Calculated properties

TaWSi (tantalum tungsten silicide) (Ima2) | PET-MAD-S 1.6 (machine-learned potential) | volume: 15 Å3/atom
Pb₃SrO₄ (lead strontium oxide) (Cmmm) | DFT-HSE06 | volume: 18 Å3/atom
NaLiInGaS4 (C2) | DFT-r2SCAN | volume: 23 Å3/atom
Ga₃PAs₂ (C2/m) | DFT (LDA) | volume: 18 Å3/atom
HfSn₃S₈ (hafnium tin sulfide) (R3̄m) | DFT-PBEsol | volume: 23 Å3/atom
Nb-Rh-Cu-Al compound Nb₃Rh₂Cu₂Al (Pmm2) | PET-OMAD-S (machine-learned potential) | volume: 15 Å3/atom
Fe-Ir-Zn compound Fe₂Ir₃Zn (P4/mmm) | PET-OMat-S (machine-learned potential) | volume: 13 Å3/atom
La-In-Sn compound La₃InSn₃ (C2/m) | PET-OMat-S (machine-learned potential) | volume: 31 Å3/atom